| crystal | system | method | remark | isotropic ¹⁷⁵Lu hyperfine coupling a [MHz] | anisotropic ¹⁷⁵Lu hyperfine constant b (A∥ = a + 2b) [MHz] |
|---|---|---|---|---|---|
| monoclinic hafnia | Lu_Hf–Ta_Hf, charge +1, spin 1/2, about C1 symmetry, nucleus: Lu with 7 O at 2.15 to 2.33 Å, part of the defect, 2.33 Å from the atom with the most spin | hybrid DFT (HSE06) | the isotropic part lacks core polarization | -22.7 | -0.83 |